Simulation summary

[transition-state theory on HSE06-D3(BJ)//r²SCAN+rVV10] amorphous SiO2 with 4.1×10¹⁴ OH/cm², tetrakis(dimethylamido)hafnium adsorbed on a full inhibitor layer of acetic acid (bound by AcOH + OH* → C2H3O2* + H2O; 3.4 per nm²), less one molecule per cell,, 1.45 nm² cell, gas at 10 Pa (remark: not checked against measurements; one patch of a glass that a learned potential made; the slab has a lower form; with estimated vibrations): log10 of the equilibrium fractional coverage by the intact molecule at 250 °C, ignoring reactions = -10.7